Computed values

1. hexagonal BN, defect pair of boron-site aluminum and boron-site beryllium, at the measured lattice, charge -1, atom: N with 2 B at 1.44 to 1.67 Å, 1 Be at 1.62 Å and 1 Al at 1.77 Å, part of the defect: r2SCAN ground-state Bader charge of N -2.30 e, change in N Bader charge relative to the perfect crystal -0.08 e